First-principles data

1. amorphous InGaZnO4 of low density (5.53 g/cm³), O atom (bonded to 1 In, 1 Ga and 1 Zn; 3.79 Å from the defect) at an O vacancy (charge 0; the missing O was bonded to 1 In, 1 Ga and 1 Zn; nearest metals Zn at 2.2 Å, In at 2.2 Å, Ga at 2.6 Å, Zn at 3.2 Å and Zn at 3.3 Å): DFT (r2SCAN) (remark: such values missed their lab check; a learned potential made the glass; it may ionize in a larger cell; the sign means little, as η is near 1) quadrupole coupling C_Q of ¹⁷O -4.71 MHz, field-gradient asymmetry η 0.98